First-principles data

We ran DFT (r2SCAN) on a Zn atom (bonded to 4 O; 2.50 Å from the defect) at interstitial H (charge +1; as a hydroxyl; nearest metals Zn at 2.4 Å, Zn at 2.5 Å, Zn at 2.6 Å, In at 2.7 Å and Zn at 2.9 Å) in amorphous form of InGaZnO4 (remark: such values missed their lab check; a learned potential made the glass; includes a lasting rearrangement of the glass) and found that its C_Q(⁶⁷Zn) is -18.7 MHz and its electric-field-gradient (EFG) asymmetry η is 0.40.